HSE06 hybrid DFT gives B on Si's site next to P on Si's site in β-Si3N4 (P63/m) (charge -1, spin 1/2, about C1 symmetry) (remark: this charge is never the stable one) a total net spin on boron atoms of 0.06 electrons, a total net spin on nitrogen atoms of 0.36 electrons, a total net spin on phosphorus atoms of 0.36 electrons and a total net spin on silicon atoms of 0.22 electrons. PBEsol on HSE06 geometries gives B on Si's site next to Ga on Si's site in α-quartz SiO2 (P3221) (charge -1, spin 1/2, about C1 symmetry) a total net spin on boron atoms of -0.01 electrons, a total net spin on gallium atoms of 0.00 electrons, a total net spin on oxygen atoms of 1.01 electrons and a total net spin on silicon atoms of 0.00 electrons. PBEsol on HSE06 geometries predicts that interstitial H in BN (F-43m) (charge 0, spin 1/2, about C3v symmetry) has a total net spin on boron atoms of 0.57 electrons, a total net spin on hydrogen atoms of 0.13 electrons and a total net spin on nitrogen atoms of 0.29 electrons. PBEsol on HSE06 geometries gives B on C's site next to B on Si's site in 4H-SiC (P63mc) (4H polytype, charge -1, spin 1/2, on the hexagonal site of Si and the quasi-cubic site of C, about Cs symmetry) a total net spin on boron atoms of 0.50 electrons, a total net spin on carbon atoms of 0.36 electrons and a total net spin on silicon atoms of 0.14 electrons. PBEsol on HSE06 geometries gives a pair made of boron at a substitutional site and an interstitial iron atom in diamond cubic elemental silicon (No. 227) (charge +1, spin 2, about Cs symmetry) a total net spin on boron atoms of 0.09 electrons, a total net spin on iron atoms of 2.25 electrons and a total net spin on silicon atoms of 1.66 electrons.